Formula  Symmetry  Theory  Remark  Net moment [μB/atom]
Sm$_3$Ru$_2$Ge$_4$  C2/m  r2SCAN  4f moments left out  0.00
Li$_2$BiTaO$_6$  P2/c  r²SCAN+rVV10  -  0.00